DFT results

MS-PBEl run on (001) cubic AgAl surface (Fd-3m, No. 227), 6.0 Å thick film (remark: doubtful: it includes the strain energy of another functional's geometry) finished: surface energy = 1.07 J/m2